First-principles data

formula  system  functional  remark  result
bare NiSi (010) substrate (Pnma axes, b < a, c)  surface Si atom (bonded to 4 Ni and Si, and to O of the adsorbate; 0.2 Å above the adsorbate-free surface's top heavy atom; one of 3 alike) beside intact adsorbed RuO4, θ = 0.89 nm⁻²  PBEsol ΔSCF on r²SCAN+rVV10 geometries  its lab check passed, but had no case like this; the thin slab distorts; the surface is metastable, as it has a lower form; partly dissociated, with a bond stretched by over 18%; at best metastable, as a reacted form is lower  BE(Si 2p3/2) relative to the Fermi edge with single-line experimental calibration 99.77 eV; Si 2p3/2 relative binding energy (substrate line set to zero) 0.00 eV
CH2CCH2* → CH2CCH* + H* on the Mo/N-terminated β-Mo2N(001) surface  -  r²SCAN+rVV10//rev-vdW-DF2  not checked against measurements  reaction energy with each species adsorbed separately 0.04 eV